First-principles data

## hexagonal La2O3 (P-3m1), Zr on La's site next to interstitial H, charge -2
r²SCAN results
remark: such values missed their lab check
initial-state shift in O 1s core-electron binding energy (ΔCEBE) from its perfect-crystal value, for a single atom 0.4 Å from the defect center: -0.12 eV
initial-state shift in O 1s core-electron binding energy (ΔCEBE) from its perfect-crystal value, for a single atom 2.5 Å from the defect center: -0.10 eV
O 1s core-electron binding energy shift ΔCEBE referenced to defect-free bulk (initial-state model, mean of 2 atoms at a distance of 2.9 Å from the defect centre): -0.17 eV
initial-state shift in O 1s core-electron binding energy (ΔCEBE) from its perfect-crystal value, for a single atom 3.4 Å from the defect center: -0.37 eV
initial-state O 1s BE shift vs. pristine bulk (one atom at 3.5 Å from the defect center, lower-valued of 2 distinct environments there): -0.37 eV
O 1s BE(defective) − BE(pristine), initial state only, 2-atom mean for the higher-valued of 2 kinds of site at 3.5 Å from the defect centre: 0.14 eV

## SiH₃SiH₂ adsorbed on the PF₃-precovered Si-terminated Mo₃Si(110) surface (3.7 PF₃/nm²), A = 1.35 nm²
r2SCAN+rVV10//rev-vdW-DF2 results
remark: the same calculation in rev-vdW-DF2 missed its lab check on clean surfaces; the layer rearranges into a higher form than its reference, and a lower one may exist
E_f (vs. SiH₄(g), H₂(g)): -1.36 eV

## the reaction 2 MoOCl4(g) + 2 SiH4(g) → MoSi2(s) + MoO2Cl2(g) + 3 Cl2(g) + 4 H2(g)
RPBE//rev-vdW-DF2 results
remark: this method missed its lab check, putting depositions too far uphill
ΔE_elec of reaction: 4.65 eV
free energy of reaction, ΔG_r, at 200 °C and a partial pressure of 1 bar for each gas: 2.30 eV
free energy of reaction, ΔG_r, at 300 °C and a partial pressure of 1 bar for each gas: 1.85 eV
free energy of reaction, ΔG_r, at 400 °C and a partial pressure of 1 bar for each gas: 1.40 eV

## near-interfacial O vacancy in the Al₂O₃/In₀.₅Ga₀.₅As(001) heterostructure (As-terminated substrate), interface 1 (upper In₀.₅Ga₀.₅As(001), As-terminated, against Al₂O₃) + 1.8 Å into a-Al₂O₃, site with 4 bonded Al
HISS results
remark: one site in one model; the carrier is trapped on other atoms nearby; the same calculation in HSE06 missed its lab check
effective electron correlation energy, U_eff, of the defect in charge state 0: 1.64 eV

## reaction Co(iPr-amd)2(g) + 3 SiH2I2(g) → CoSi2(s) + 2 HiPr-amd(g) + SiI2(g) + 4 HI(g), HiPr-amd: N,N'-diisopropylacetamidine, iPr-amd: N,N'-diisopropylacetamidinate
ωB97M(2) with measured sublimation enthalpies and rev-vdW-DF2's formation energy of the solid results
remark: the same calculation in ωB97M-V missed its lab check
298 K reaction enthalpy: 1.34 eV

## low-density amorphous InGaZnO₄ (4.75 g/cm³), Zn atom (neighbours O at 1.89, 1.95 and 2.23 Å; nearest metal Zn at 2.74 Å; 4.93 Å from the defect) at an O vacancy holding one H (charge 0; as H on metal; the missing O was bonded to 1 In and 3 Zn; nearest metals Zn at 1.8 Å, Zn at 1.9 Å, In at 2.1 Å, Zn at 2.3 Å and Zn at 3.4 Å)
HSE06 on r2SCAN geometries results
remark: a learned potential made the glass; this form is never the stable one in HSE06
s-orbital spin population in the atom's PAW sphere: 0.044 electrons
spin-up minus spin-down p occupancy of the atom's PAW sphere: 0.043 electrons
d-orbital spin population in the atom's PAW sphere: 0.017 electrons

## a-In–Ga–Zn–O with cation ratio In:Ga:Zn = 10:1:1, In atom (with a share of the trapped electrons; neighbours O at 2.10, 2.20, 2.24 and 2.26 Å; nearest metal In at 2.75 Å; 2.78 Å from the defect) at an O vacancy holding one H (charge -1; as H on metal; the missing O was bonded to 4 In; nearest metals In at 2.0 Å, In at 2.4 Å, Zn at 2.6 Å, In at 2.8 Å and In at 2.8 Å)
r²SCAN results
remark: not checked against measurements; a learned potential made the glass; it may ionize in a larger cell; metals trap two of the electrons, and in HSE06 such forms are almost never as stable as charge +1; includes a lasting rearrangement of the glass; without the cell's charged background, about 0.2 eV higher per unit of positive charge; with the core hole its sign may differ
initial-state chemical shift of the In 1s binding energy from its mean in the defect-free film: 0.38 eV
initial-state contribution to the In 1s binding energy shift, referenced to the same atom with no defect present: 0.71 eV

## gas-phase abstraction Rh(EtCp)(cod) + H → Rh(cyclo[C(CHCH3)CHCHCHCH])(cod) + H2, cod: 1,5-cyclooctadiene
ωB97X-D3(BJ) results
ΔS of reaction at 1 bar and 298 K: 28.9 J/(mol K)
zero-point vibrational energy contribution to the heat of reaction: -11.9 kJ/mol

## reaction Rh(acac)3* → Rh(CH₃C(O)CHC(CH₂)O)(acac)2* + H* on Rh(211) precovered with 5.6 O per nm², 1.78 nm² cell, acac: acetylacetonate
rev-vdW-DF2 results
remark: this method missed its lab check on clean surfaces' barriers; any barrier to entering the layer is left out
apparent activation barrier, referenced to the gas-phase reactant: -0.94 eV

## Si(111) surface with all other sites capped by H, band of the Si-Cl stretch of Cl bonded to Si (one mode per cell) at the reacting site after the step SiHCl3(g) → SiHCl2* + Cl* (at two neighbouring top atoms (bare Si and bare Si)), simulation cell of 1.2 nm²
GGA-PBEsol results
remark: not checked against measurements; the product may have lower forms; rough, from few k-points
total in-plane IR intensity per cell (both components added): 1.2 km/mol

## amorphous sp²-bonded BN, reaction B-N + H2S → B-SH + H-N of one molecule with one B-N bond, at one 1.42 Å bond picked as typical, with the attacked B bonded to 3 N, and the leaving N to 3 B at angles of 102° and 115° to the bond
r2SCAN+rVV10 results
remark: the glass is a bond-switching model
calculated E_g(Γ) before the molecule arrives: 2.60 eV
calculated E_g(Γ) of the cell in the reactant complex: 2.59 eV

## a-In–Ga–Zn–O with cation ratio In:Ga:Zn = 2:3:1, O atom (bonded to 3 Ga; to 3 Ga and 1 Zn without the defect; 3.39 Å from the defect) at interstitial H (charge -1; as a hydroxyl; nearest metals In at 2.6 Å, Ga at 2.6 Å, In at 2.7 Å, Ga at 2.8 Å and In at 2.8 Å)
LAK on r2SCAN geometries results
remark: such values missed their lab check; a learned potential made the glass; metals trap two of the electrons, and in HSE06 such forms are almost never as stable as charge +1; includes a lasting rearrangement of the glass
¹⁷O C_Q: 4.46 MHz

## the reaction Ru(Me-amd)2(CO)2* → Ru(Me-amd)(CO)2* + Me-amd* on Ru(10-15) precovered with 5.9 Si per nm², 1.69 nm² cell, Me-amd: N,N'-dimethylacetamidinate
rev-vdW-DF2 results
remark: this method missed its lab check on clean surfaces' barriers
apparent activation barrier, referenced to the gas-phase reactant: -3.03 eV
ΔE_TS relative to the clean surface (gas-phase reference for both): 2.50 eV

## clean W(110) surface, Cl atom (in Cl4W; bonded to W, and to 2 W of the surface) of reacted WCl6 (split into Cl4W (on W) and 2 × Cl (on W)), coverage = 0.88/nm2
PBEsol ΔSCF on r2SCAN+rVV10 geometries results
remark: its lab check passed, but had no case like this; other products may be lower
Cl 2p3/2 binding energy (referenced to the Fermi level, calibrated to one measured line): 199.49 eV

## hexagonal TiB₂ (P6/mmm, No. 191), AlB₂-type
r²SCAN results
Q_B of B (3 B neighbours): -0.76 e
QTAIM atomic charge of Ti surrounded by 12 B: 1.52 e

## Sc-V co-doped m-HfO₂ (P21/c), 6.25 cat% Sc and 6.25 cat% V, zero stress, one Hf₂₈Sc₂V₂O₆₄ special quasirandom structure (SQS)
r²SCAN results
one third of the trace of the static dielectric tensor at fixed strain: 20.3
smallest principal component of the clamped static dielectric tensor: 15.3
middle eigenvalue of the static dielectric tensor at fixed strain: 22.0
highest principal component of the static clamped-strain permittivity: 23.5